Task: estimate the PET-OMat-S (machine-learned potential) result for monoclinic LaIn₂BiTe₃S (Pm).
Answer: formation enthalpy -0.69 eV/atom

Q: What does PBEsol give for CdPbGeO4 (Pmc21) (+1.6% biaxial strain in the (100) plane)?
A: The mean density of states in a window of roughly ±0.4 eV centred on E_F is 0.133 states/eV per atom, the E_strain is 2.101 meV/atom and the mean in-plane stress (negative in compression) is 1.548 GPa.

Q: What does HSE06 give for orthorhombic WNi₂ (Immm) (biaxially strained by -2% in the (001) plane)?
A: The mean atomic volume is 11.7 Å³/atom.

Task: estimate the PBEsol result for Zr3MoRh2 (P4/mmm).
Answer: mean density of states in a window of roughly ±0.2 eV centred on E_F 0.666 states/eV per atom, polycrystalline shear modulus in the Voigt-Reuss-Hill approximation 51.29 GPa, aggregate Young's modulus Y (VRH) 140.2 GPa, elastic modulus C11 249.0 GPa, elastic modulus C12 168.8 GPa and elastic modulus C13 115.9 GPa

Task: estimate the r2SCAN+D3(BJ) result for As5P3 (P3m1) (+3% uniaxial strain along [11-20]).
Answer: mean atomic volume 23.5 Å³/atom

Q: What does rVV10 give for MoZrSnSe6 (R3)?
A: The mean atomic volume is 25.6 Å³/atom.

Task: estimate the PBEsol result for orthorhombic TiSi₃C₄ (Amm2) (remark: without LO-TO splitting).
Answer: ω_max(Γ) 806 cm⁻¹

Q: What does HSE06 give for rhombohedral BaV₂As₂O₁₁ (R3̄m) (remark: without LO-TO splitting)?
A: The ω_max(Γ) is 1023 cm⁻¹.